r²SCAN gives a Zn atom (bonded to 5 O; 2.62 Å from the defect) at interstitial H (charge -1; as a hydroxyl; nearest metals Zn at 2.6 Å, In at 2.7 Å, In at 2.7 Å, Ga at 3.0 Å and Ga at 3.3 Å) in reduced-density amorphous InGaZnO4 (ρ = 5.24 g cm⁻³) (remark: such values missed their lab check; a learned potential made the glass; metals trap two of the electrons, and in HSE06 such forms are almost never as stable as charge +1; includes a lasting rearrangement of the glass) a quadrupole coupling C_Q of ⁶⁷Zn of -33.3 MHz and a field-gradient asymmetry η of 0.44.
r²SCAN gives a Zn atom (bonded to 4 O; 2.87 Å from the defect) at an O vacancy holding one H (charge -1; as H on metal; the missing O was bonded to 1 In and 2 Zn; nearest metals Zn at 1.9 Å, Zn at 2.3 Å, Zn at 2.9 Å, In at 2.9 Å and Zn at 3.3 Å) in amorphous In-Ga-Zn oxide (In:Ga:Zn = 1:1:2) (remark: such values missed their lab check; a learned potential made the glass; it may ionize in a larger cell; metals trap two of the electrons, and in HSE06 such forms are almost never as stable as charge +1; includes a lasting rearrangement of the glass) a quadrupole coupling C_Q of ⁶⁷Zn of -11.7 MHz and a field-gradient asymmetry η of 0.69.
LAK on r2SCAN geometries gives a Zn atom (bonded to 5 O; to 4 O without the defect; 3.56 Å from the defect) at an O vacancy holding two H (charge 0; as two H on metals; the missing O was bonded to 1 In, 1 Ga and 2 Zn; nearest metals Zn at 1.9 Å, Ga at 1.9 Å, Zn at 2.2 Å, In at 2.8 Å and Ga at 3.4 Å) in amorphous InGaZnO_x (In/Ga/Zn molar ratio 3/1/2) (remark: such values missed their lab check; a learned potential made the glass; the sign means little, as η is near 1) a quadrupole coupling C_Q of ⁶⁷Zn of -17.0 MHz.
r²SCAN predicts that a Zn atom (bonded to 4 O; 2.74 Å from the defect) at an O vacancy holding one H (charge +1; as H on metal; the missing O was bonded to 2 In and 2 Zn; nearest metals In at 2.1 Å, Zn at 2.2 Å, In at 2.5 Å, Zn at 2.7 Å and Zn at 2.7 Å) in amorphous In-Zn-O with In:Zn = 1:3 (remark: such values missed their lab check; a learned potential made the glass) has a quadrupole coupling C_Q of ⁶⁷Zn of 34.4 MHz and a field-gradient asymmetry η of 0.32.
HSE06 on r2SCAN geometries predicts that a Zn atom (bonded to 4 O; 2.39 Å from the defect) at interstitial H (charge +1; as a hydroxyl; nearest metals Ga at 2.3 Å, Zn at 2.4 Å, Zn at 2.7 Å, Zn at 2.7 Å and Ga at 3.2 Å) in amorphous In-Ga-Zn oxide (In:Ga:Zn = 1:3:2) (remark: such values missed their lab check; a learned potential made the glass) has a quadrupole coupling C_Q of ⁶⁷Zn of 21.4 MHz.
LAK on r2SCAN geometries gives a Zn atom (bonded to 4 O at 1.90 to 2.02 Å) in amorphous Ga-Zn-O with Ga:Zn = 1:5 (quenched structure 1, no defects) (remark: such values missed their lab check; a learned potential made the glass) a quadrupole coupling C_Q of ⁶⁷Zn of 17.9 MHz.
LAK on r2SCAN geometries predicts that a Zn atom (bonded to 4 O; 3.65 Å from the defect) at an O vacancy (charge +2; the missing O was bonded to 2 In, 1 Ga and 1 Zn; nearest metals In at 2.0 Å, Zn at 2.3 Å, Ga at 2.3 Å, In at 2.7 Å and In at 3.4 Å) in amorphous InGaZnO_x (In/Ga/Zn molar ratio 4/2/3) (remark: such values missed their lab check; a learned potential made the glass; the structure isn't a minimum in HSE06) has a quadrupole coupling C_Q of ⁶⁷Zn of 30.8 MHz.
r²SCAN predicts that a Zn atom (bonded to 4 O at 1.93 to 2.03 Å) in amorphous In-Zn-O with In:Zn = 1:5 (quenched structure 1, no defects) (remark: such values missed their lab check; a learned potential made the glass) has a quadrupole coupling C_Q of ⁶⁷Zn of 23.9 MHz and a field-gradient asymmetry η of 0.55.
LAK on r2SCAN geometries gives a Zn atom (bonded to 4 O; 3.70 Å from the defect) at an O vacancy (charge +2; the missing O was bonded to 1 In, 1 Ga and 2 Zn; nearest metals In at 2.3 Å, Zn at 2.4 Å, Zn at 2.5 Å, Ga at 3.1 Å and Zn at 3.2 Å) in amorphous InGaZnO_x (In/Ga/Zn molar ratio 4/1/1) (remark: such values missed their lab check; a learned potential made the glass; includes a lasting rearrangement of the glass) a quadrupole coupling C_Q of ⁶⁷Zn of 9.2 MHz.
LAK on r2SCAN geometries gives a Zn atom (bonded to 4 O; 2.38 Å from the defect) at interstitial H (charge -1; as a hydroxyl; nearest metals Zn at 2.4 Å, Ga at 2.4 Å, Zn at 2.6 Å, Ga at 2.9 Å and Zn at 3.2 Å) in amorphous InGaZnO_x (In/Ga/Zn molar ratio 1/3/6) (remark: such values missed their lab check; a learned potential made the glass; it may ionize in a larger cell; metals trap two of the electrons, and in HSE06 such forms are almost never as stable as charge +1) a quadrupole coupling C_Q of ⁶⁷Zn of -11.0 MHz.
LAK on r2SCAN geometries predicts that a Zn atom (bonded to 4 O; 3.89 Å from the defect) at an O vacancy (charge 0; the missing O was bonded to 3 In; nearest metals In at 1.8 Å, In at 1.9 Å, In at 2.5 Å, In at 3.2 Å and Zn at 3.5 Å) in amorphous InGaZnO_x (In/Ga/Zn molar ratio 2/1/2) (remark: such values missed their lab check; a learned potential made the glass) has a quadrupole coupling C_Q of ⁶⁷Zn of 25.4 MHz.